DFT results

We ran r2SCAN+rVV10 on a free-standing (0001) film of 6 cation layers cut from wurtzite (P63mc) ZnO (bare, faces named by its polarization as cut) (remark: not checked against measurements; the film left that phase as it relaxed, and what it became depends on the search) and found that its average bond length in cation layer 1 from the positive polar surface is 1.873 angstrom, its average bond length in cation layer 2 from the positive polar surface is 1.875 angstrom, its average bond length in cation layer 3 from the positive polar surface is 1.876 angstrom, its average bond length in cation layer 4 from the positive polar surface is 1.876 angstrom, its average bond length in cation layer 5 from the positive polar surface is 1.875 angstrom and its average bond length in cation layer 6 from the positive polar surface is 1.873 angstrom.
We ran r2SCAN+rVV10 on a vacuum-separated HfO2 (100) slab containing 10 cation planes and constructed from the tetragonal structure (space group P42/nmc) (clean slab, indexed to a 3.6 × 3.6 × 5.2 Å bulk cell) (remark: not checked against measurements; it may have no barrier to the lower form; only metastable) and found that its mean bond length in cation plane 1 from each surface, averaged over both sides is 2.125 angstrom, its mean bond length in cation plane 2 from each surface, averaged over both sides is 2.123 angstrom, its mean bond length in cation plane 3 from each surface, averaged over both sides is 2.165 angstrom, its mean bond length in cation plane 4 from each surface, averaged over both sides is 2.145 angstrom and its mean bond length in cation plane 5 from each surface, averaged over both sides is 2.153 angstrom.
When a free-standing (001) film of 6 cation layers cut from polar orthorhombic (Pca21) Hf0.5Zr0.5O2 (polar axis c, Hf and Zr in alternate planes, with 1 × (OH⁻ added on the positive face and H⁺ added on the negative face) per 26 Å² cell) is calculated with r2SCAN+rVV10 (remark: not checked against measurements), the average bond length in cation layer 1 from the positive polar surface is 2.086 angstrom, the average bond length in cation layer 2 from the positive polar surface is 2.143 angstrom, the average bond length in cation layer 3 from the positive polar surface is 2.141 angstrom, the average bond length in cation layer 4 from the positive polar surface is 2.140 angstrom, the average bond length in cation layer 5 from the positive polar surface is 2.140 angstrom and the average bond length in cation layer 6 from the positive polar surface is 2.100 angstrom.
We ran r2SCAN+rVV10 on a free-standing (110) film of 2 cation layers cut from tetragonal (P42/nmc) ZrO2 (indexed on a 3.6 × 3.6 × 5.2 Å cell, with 2 × (O replaced by 2 F) on each face per 26 Å² cell) (remark: not checked against measurements; the film left that phase as it relaxed, and what it became depends on the search) and found that its mean bond length in cation plane 1 from each surface, averaged over both sides is 2.096 angstrom.
We ran r2SCAN+rVV10 on a freestanding (001)-oriented brookite (Pbca) TiO2 film 6 cation layers thick (indices for (a, b, c) = (9.2, 5.4, 5.1) Å, 2 HCl(ads) per 50 Å² on each side) (remark: not checked against measurements) and found that its mean bond length in cation plane 1 from each surface, averaged over both sides is 1.959 angstrom, its mean bond length in cation plane 2 from each surface, averaged over both sides is 1.944 angstrom and its mean bond length in cation plane 3 from each surface, averaged over both sides is 1.942 angstrom.
We ran r2SCAN+rVV10 on the 6-cation-layer α-Al2O3(11-20) slab (corundum, R-3c) in vacuum (hkl in the 4.8 × 4.8 × 13.0 Å cell setting, O → 2 F substitution at a coverage of 2 per 36 Å² on each surface) (remark: not checked against measurements) and found that its mean bond length in cation plane 1 from each surface, averaged over both sides is 1.841 angstrom, its mean bond length in cation plane 2 from each surface, averaged over both sides is 1.896 angstrom and its mean bond length in cation plane 3 from each surface, averaged over both sides is 1.899 angstrom.
We ran r2SCAN+rVV10 on a freestanding Ga2O3 membrane with (100) faces and 2 cation layers, taken from the β polymorph (C2/m) (clean slab, indexed to a 12.2 × 3.0 × 5.8 Å bulk cell) (remark: not checked against measurements) and found that its mean bond length in cation plane 1 from each surface, averaged over both sides is 1.917 angstrom.